Computed values

With PET-MAD-S 1.6 (machine-learned potential), we obtain for V5Pt [C2/m, no. 12] an E_form of -0.3 eV atom⁻¹.

With optB88-vdW, we obtain for AgHTe [P2_1/m, no. 11] an E_form of 0.1 eV atom⁻¹.

With HSE, we obtain for GaBNP [P3m1, no. 156] a computed energy gap of 1.4 eV.

With r2SCAN0, we obtain for Sr3La4O9 [R32, no. 155] a computed energy gap of 5.5 eV.

With r2SCAN+SOC, we obtain for K4AuICl2 [P2/m, no. 10] (remark: doubtful) a directionally averaged hole effective mass (harmonic mean) of 1.493 m₀.

Calculations on MoAu6Al [P4/mmm, no. 123] with GGA-PBEsol (remark: not the ground state) yield a DOS near EF (about ±0.2 eV) of 0.675 states/eV per atom, a spin polarization around the Fermi energy of -19.24 %, a GH of 25.95 GPa, a Young's modulus (Voigt–Reuss–Hill average) of 74.00 GPa, an elastic tensor component C11 of 186.6 GPa and an elastic tensor component C12 of 147.7 GPa.

With GGA-PBEsol, we obtain for LuSb2O4Cl [P4/mmm, no. 123] (+1.6% biaxial strain in the (100) plane) (remark: without LO-TO splitting) an ω_max(Γ) of 553 1/cm.

Calculations on CuSi2P3 [Imm2] with DFT-LDA (remark: doubtful: it includes the strain energy of another functional's geometry) yield an E_form of -0.2 eV atom⁻¹.

Calculations on B19′ TiPd with MACE-MPA-0 (machine-learned potential) (remark: doubtful) yield an E_form of -0.5 eV atom⁻¹.

With GGA-PBEsol, we obtain for Ba2ZrGeO6 [P4/mmm, no. 123] a wavenumber of the lowest-lying optical phonon at the Brillouin zone centre (negative if imaginary) of -140.4 1/cm, a one-third of the trace of the high-frequency dielectric tensor of 5.071, a n∞ (orientational average) of 2.252 and a refractive index difference ne − no of -0.027.

With HSE, we obtain for HfAlC2 [P4/mmm, no. 123] (+2.4% uniaxial strain along [001]) a DOS near EF (about ±0.2 eV) of 0.508 states/eV per atom, a ⟨vF⟩ of 4.716 10⁵ m/s, an E_strained − E_unstrained of 6.378 meV per atom and a uniaxial stress σ (positive in tension) of 7.013 GPa.

Calculations on ZrTiSi [I4/mmm, no. 139] with GGA-PBEsol (remark: doubtful) yield an orientationally averaged unscreened plasma frequency of 3.966 eV and an ωp ∥ c of 3.971 eV.